a collision-limit estimate on ωB97M-V//PBE0-D3(BJ) predicts that the gas-phase reaction ZnF → Zn + F (remark: not checked against measurements) has a log10 of an upper bound on the high-pressure rate constant in s⁻¹ (200 °C) of -16.8, a log10 of an upper bound on the high-pressure rate constant in s⁻¹ (300 °C) of -11.3 and a log10 of an upper bound on the high-pressure rate constant in s⁻¹ (400 °C) of -7.5.

a collision-limit estimate on ωB97M-V//PBE0-D3(BJ) gives the gas-phase reaction BiMe2(NHMe) → BiMe2 + NHMe (remark: not checked against measurements) a log10 of an upper bound on the high-pressure rate constant in s⁻¹ (200 °C) of -3.4, a log10 of an upper bound on the high-pressure rate constant in s⁻¹ (300 °C) of 0.4 and a log10 of an upper bound on the high-pressure rate constant in s⁻¹ (400 °C) of 3.1.

a collision-limit estimate on r2SCAN-D4//PBE0-D3(BJ) gives the gas-phase reaction SnMe3(OSiH3) → SnMe3 + OSiH3 (remark: not checked against measurements) a log10 of an upper bound on the high-pressure rate constant in s⁻¹ (200 °C) of -26.6, a log10 of an upper bound on the high-pressure rate constant in s⁻¹ (300 °C) of -18.8 and a log10 of an upper bound on the high-pressure rate constant in s⁻¹ (400 °C) of -13.3.

a collision-limit estimate on PBE0-D3(BJ) gives the gas-phase reaction SiMe3(nPr) → SiMe3 + nPr (remark: not checked against measurements) a log10 of an upper bound on the high-pressure rate constant in s⁻¹ (200 °C) of -19.1, a log10 of an upper bound on the high-pressure rate constant in s⁻¹ (300 °C) of -12.2 and a log10 of an upper bound on the high-pressure rate constant in s⁻¹ (400 °C) of -7.4.

a collision-limit estimate on ωB97M-V//PBE0-D3(BJ) predicts that the gas-phase reaction TaCl2(OiPr)3 → TaCl(OiPr)3 + Cl (remark: not checked against measurements) has a log10 of an upper bound on the high-pressure rate constant in s⁻¹ (200 °C) of -30.5, a log10 of an upper bound on the high-pressure rate constant in s⁻¹ (300 °C) of -22.1 and a log10 of an upper bound on the high-pressure rate constant in s⁻¹ (400 °C) of -16.3.

a collision-limit estimate on PBE0-D3(BJ) predicts that the gas-phase reaction Ba(OH)2 → Ba(OH) + OH (remark: not checked against measurements) has a log10 of an upper bound on the high-pressure rate constant in s⁻¹ (200 °C) of -30.2, a log10 of an upper bound on the high-pressure rate constant in s⁻¹ (300 °C) of -22.1 and a log10 of an upper bound on the high-pressure rate constant in s⁻¹ (400 °C) of -16.3.

a collision-limit estimate on r2SCAN-D4//PBE0-D3(BJ) predicts that the gas-phase reaction PbCl3 → PbCl2 + Cl (remark: not checked against measurements) has a log10 of an upper bound on the high-pressure rate constant in s⁻¹ (200 °C) of 2.2, a log10 of an upper bound on the high-pressure rate constant in s⁻¹ (300 °C) of 4.7 and a log10 of an upper bound on the high-pressure rate constant in s⁻¹ (400 °C) of 6.4.

a collision-limit estimate on ωB97M(2)//PBE0-D3(BJ) gives the gas-phase reaction MoCl5(NHtBu) → MoCl5 + NHtBu (remark: not checked against measurements) a log10 of an upper bound on the high-pressure rate constant in s⁻¹ (200 °C) of 1.9, a log10 of an upper bound on the high-pressure rate constant in s⁻¹ (300 °C) of 5.1 and a log10 of an upper bound on the high-pressure rate constant in s⁻¹ (400 °C) of 7.3.

a collision-limit estimate on ωB97M(2)//PBE0-D3(BJ) gives the gas-phase reaction Zr(NCO)(NMe2)3 → Zr(NMe2)3 + NCO (remark: not checked against measurements) a log10 of an upper bound on the high-pressure rate constant in s⁻¹ (200 °C) of -40.2, a log10 of an upper bound on the high-pressure rate constant in s⁻¹ (300 °C) of -29.9 and a log10 of an upper bound on the high-pressure rate constant in s⁻¹ (400 °C) of -22.7.

a collision-limit estimate on PBE0-D3(BJ) predicts that the gas-phase reaction Fe(acac)3 → Fe(acac)2 + acac (acac: acetylacetonato) (remark: not checked against measurements; a ground state's spin is unsure) has a log10 of an upper bound on the high-pressure rate constant in s⁻¹ (200 °C) of -1.9, a log10 of an upper bound on the high-pressure rate constant in s⁻¹ (300 °C) of 2.0 and a log10 of an upper bound on the high-pressure rate constant in s⁻¹ (400 °C) of 4.7.

a collision-limit estimate on PBE0-D3(BJ) predicts that the gas-phase reaction AlMe2(OtBu) → AlMe2 + OtBu (remark: not checked against measurements) has a log10 of an upper bound on the high-pressure rate constant in s⁻¹ (200 °C) of -32.4, a log10 of an upper bound on the high-pressure rate constant in s⁻¹ (300 °C) of -23.3 and a log10 of an upper bound on the high-pressure rate constant in s⁻¹ (400 °C) of -17.0.

a collision-limit estimate on r2SCAN-D4//PBE0-D3(BJ) gives the gas-phase reaction Ba(OiPr)2 → Ba(OiPr) + OiPr (remark: not checked against measurements) a log10 of an upper bound on the high-pressure rate constant in s⁻¹ (200 °C) of -23.3, a log10 of an upper bound on the high-pressure rate constant in s⁻¹ (300 °C) of -16.0 and a log10 of an upper bound on the high-pressure rate constant in s⁻¹ (400 °C) of -10.8.

a collision-limit estimate on CCSD(T)//PBE0-D3(BJ) gives the gas-phase reaction WOF4(OMe2) → WOF4 + Me2O (remark: not checked against measurements) a log10 of an upper bound on the high-pressure rate constant in s⁻¹ (200 °C) of 7.4, a log10 of an upper bound on the high-pressure rate constant in s⁻¹ (300 °C) of 9.2 and a log10 of an upper bound on the high-pressure rate constant in s⁻¹ (400 °C) of 10.4.

a collision-limit estimate on ωB97M(2)//PBE0-D3(BJ) predicts that the gas-phase reaction TiCl4(NH3) → TiCl4 + NH3 (remark: not checked against measurements) has a log10 of an upper bound on the high-pressure rate constant in s⁻¹ (200 °C) of 10.1, a log10 of an upper bound on the high-pressure rate constant in s⁻¹ (300 °C) of 11.3 and a log10 of an upper bound on the high-pressure rate constant in s⁻¹ (400 °C) of 12.1.

a collision-limit estimate on CCSD(T)//PBE0-D3(BJ) predicts that the gas-phase reaction WF → W + F (remark: not checked against measurements; a ground state's spin is unsure) has a log10 of an upper bound on the high-pressure rate constant in s⁻¹ (200 °C) of -41.7, a log10 of an upper bound on the high-pressure rate constant in s⁻¹ (300 °C) of -31.8 and a log10 of an upper bound on the high-pressure rate constant in s⁻¹ (400 °C) of -24.9.

a collision-limit estimate on PBE0-D3(BJ) gives the gas-phase reaction WF2(OH)4 → WF2(OH)3 + OH (remark: not checked against measurements) a log10 of an upper bound on the high-pressure rate constant in s⁻¹ (200 °C) of -19.8, a log10 of an upper bound on the high-pressure rate constant in s⁻¹ (300 °C) of -13.2 and a log10 of an upper bound on the high-pressure rate constant in s⁻¹ (400 °C) of -8.6.

a collision-limit estimate on ωB97M(2)//PBE0-D3(BJ) predicts that the gas-phase reaction Zr(NHMe)4 → Zr(NHMe)3 + NHMe (remark: not checked against measurements) has a log10 of an upper bound on the high-pressure rate constant in s⁻¹ (200 °C) of -23.4, a log10 of an upper bound on the high-pressure rate constant in s⁻¹ (300 °C) of -16.0 and a log10 of an upper bound on the high-pressure rate constant in s⁻¹ (400 °C) of -10.8.

a collision-limit estimate on PBE0-D3(BJ) gives the gas-phase reaction AlCl2(OtBu) → AlCl(OtBu) + Cl (remark: not checked against measurements) a log10 of an upper bound on the high-pressure rate constant in s⁻¹ (200 °C) of -35.5, a log10 of an upper bound on the high-pressure rate constant in s⁻¹ (300 °C) of -26.3 and a log10 of an upper bound on the high-pressure rate constant in s⁻¹ (400 °C) of -19.9.

a collision-limit estimate on ωB97M-V//PBE0-D3(BJ) predicts that the gas-phase reaction SnH3(iBu) → SnH3 + iBu (remark: not checked against measurements) has a log10 of an upper bound on the high-pressure rate constant in s⁻¹ (200 °C) of -11.4, a log10 of an upper bound on the high-pressure rate constant in s⁻¹ (300 °C) of -6.1 and a log10 of an upper bound on the high-pressure rate constant in s⁻¹ (400 °C) of -2.4.

a collision-limit estimate on ωB97M-V//PBE0-D3(BJ) predicts that the gas-phase reaction Zr(MeCp)F3 → Zr(MeCp)F2 + F (remark: not checked against measurements) has a log10 of an upper bound on the high-pressure rate constant in s⁻¹ (200 °C) of -51.8, a log10 of an upper bound on the high-pressure rate constant in s⁻¹ (300 °C) of -39.7 and a log10 of an upper bound on the high-pressure rate constant in s⁻¹ (400 °C) of -31.3.

a collision-limit estimate on r2SCAN-D4//PBE0-D3(BJ) gives the gas-phase reaction Hf(CF3)Cl3 → HfCl3 + CF3 (remark: not checked against measurements) a log10 of an upper bound on the high-pressure rate constant in s⁻¹ (200 °C) of -12.1, a log10 of an upper bound on the high-pressure rate constant in s⁻¹ (300 °C) of -6.7 and a log10 of an upper bound on the high-pressure rate constant in s⁻¹ (400 °C) of -2.9.

a collision-limit estimate on CCSD(T)//PBE0-D3(BJ) gives the gas-phase reaction ZnH(CF3) → Zn(CF3) + H (remark: not checked against measurements) a log10 of an upper bound on the high-pressure rate constant in s⁻¹ (200 °C) of -20.8, a log10 of an upper bound on the high-pressure rate constant in s⁻¹ (300 °C) of -14.2 and a log10 of an upper bound on the high-pressure rate constant in s⁻¹ (400 °C) of -9.6.

a collision-limit estimate on ωB97M(2)//PBE0-D3(BJ) gives the gas-phase reaction HfMe4 → HfMe3 + Me (remark: not checked against measurements) a log10 of an upper bound on the high-pressure rate constant in s⁻¹ (200 °C) of -19.4, a log10 of an upper bound on the high-pressure rate constant in s⁻¹ (300 °C) of -12.8 and a log10 of an upper bound on the high-pressure rate constant in s⁻¹ (400 °C) of -8.1.

a collision-limit estimate on ωB97M-V//PBE0-D3(BJ) predicts that the gas-phase reaction As(OEt)3 → As(OEt)2 + OEt (remark: not checked against measurements) has a log10 of an upper bound on the high-pressure rate constant in s⁻¹ (200 °C) of -14.8, a log10 of an upper bound on the high-pressure rate constant in s⁻¹ (300 °C) of -8.6 and a log10 of an upper bound on the high-pressure rate constant in s⁻¹ (400 °C) of -4.2.

a collision-limit estimate on CCSD(T)//PBE0-D3(BJ) predicts that the gas-phase reaction AlMe(OMe)2 → Al(OMe)2 + Me (remark: not checked against measurements) has a log10 of an upper bound on the high-pressure rate constant in s⁻¹ (200 °C) of -20.9, a log10 of an upper bound on the high-pressure rate constant in s⁻¹ (300 °C) of -14.1 and a log10 of an upper bound on the high-pressure rate constant in s⁻¹ (400 °C) of -9.3.

a collision-limit estimate on ωB97M-V//PBE0-D3(BJ) gives the gas-phase reaction [In(NHtBu)3]2 → 2 In(NHtBu)3 (remark: not checked against measurements) a log10 of an upper bound on the high-pressure rate constant in s⁻¹ (200 °C) of -1.2, a log10 of an upper bound on the high-pressure rate constant in s⁻¹ (300 °C) of 2.9 and a log10 of an upper bound on the high-pressure rate constant in s⁻¹ (400 °C) of 5.8.

a collision-limit estimate on ωB97M-V//PBE0-D3(BJ) gives the gas-phase reaction [Al(vinyl)Cl2]2 → 2 Al(vinyl)Cl2 (remark: not checked against measurements) a log10 of an upper bound on the high-pressure rate constant in s⁻¹ (200 °C) of 6.2, a log10 of an upper bound on the high-pressure rate constant in s⁻¹ (300 °C) of 8.5 and a log10 of an upper bound on the high-pressure rate constant in s⁻¹ (400 °C) of 10.1.

a collision-limit estimate on CCSD(T)//PBE0-D3(BJ) gives the gas-phase reaction Hf(NMe2)3(OiPr) → Hf(NMe2)3 + OiPr (remark: not checked against measurements) a log10 of an upper bound on the high-pressure rate constant in s⁻¹ (200 °C) of -38.9, a log10 of an upper bound on the high-pressure rate constant in s⁻¹ (300 °C) of -28.7 and a log10 of an upper bound on the high-pressure rate constant in s⁻¹ (400 °C) of -21.5.

a collision-limit estimate on r2SCAN-D4//PBE0-D3(BJ) gives the gas-phase reaction Si(NMe2)3(Me-amd) → Si(NMe2)3 + Me-amd (Me-amd: N,N'-dimethylacetamidinato) (remark: not checked against measurements) a log10 of an upper bound on the high-pressure rate constant in s⁻¹ (200 °C) of -19.3, a log10 of an upper bound on the high-pressure rate constant in s⁻¹ (300 °C) of -12.1 and a log10 of an upper bound on the high-pressure rate constant in s⁻¹ (400 °C) of -7.1.

a collision-limit estimate on r2SCAN-D4//PBE0-D3(BJ) gives the gas-phase reaction AlMe3(OH2) → AlMe3 + H2O (remark: not checked against measurements) a log10 of an upper bound on the high-pressure rate constant in s⁻¹ (200 °C) of 9.2, a log10 of an upper bound on the high-pressure rate constant in s⁻¹ (300 °C) of 10.4 and a log10 of an upper bound on the high-pressure rate constant in s⁻¹ (400 °C) of 11.3.

a collision-limit estimate on ωB97M(2)//PBE0-D3(BJ) predicts that the gas-phase reaction Hf(MeCp)2Me(OMe) → Hf(MeCp)2(OMe) + Me (remark: not checked against measurements) has a log10 of an upper bound on the high-pressure rate constant in s⁻¹ (200 °C) of -12.1, a log10 of an upper bound on the high-pressure rate constant in s⁻¹ (300 °C) of -6.8 and a log10 of an upper bound on the high-pressure rate constant in s⁻¹ (400 °C) of -3.1.

a collision-limit estimate on PBE0-D3(BJ) predicts that the gas-phase reaction BCl2(NSi2H6) → BCl2 + NSi2H6 (NSi2H6: disilylamido) (remark: not checked against measurements) has a log10 of an upper bound on the high-pressure rate constant in s⁻¹ (200 °C) of -40.3, a log10 of an upper bound on the high-pressure rate constant in s⁻¹ (300 °C) of -29.8 and a log10 of an upper bound on the high-pressure rate constant in s⁻¹ (400 °C) of -22.4.